| formula | symmetry | theory | result |
|---|---|---|---|
| Zr4GeN2 | Cmcm | r2SCAN | mean Bader charge on zirconium atoms 1.45 e; mean Bader charge on germanium atoms -1.87 e; mean Bader charge on nitrogen atoms -1.97 e |
| C18H10N2S2 | Pmn2_1 | r²SCAN+rVV10 | energy separation between the two highest valence bands 0.00 eV |
| BaSnS3 | Cmcm | r²SCAN+rVV10 | formation enthalpy -1.29 eV per atom |
| BaPdZn3 | Cmcm | r2SCAN | unscreened free-electron (Drude) plasma energy 3.78 eV; minimum Drude plasma frequency over polarization directions 2.99 eV; lowest bulk plasmon energy 10.20 eV; −Re(ε)/Im(ε) at a wavelength of 633 nm 0.47; αs (opaque sample) 36 %; T_lum (film thickness 10 nm) 27 % |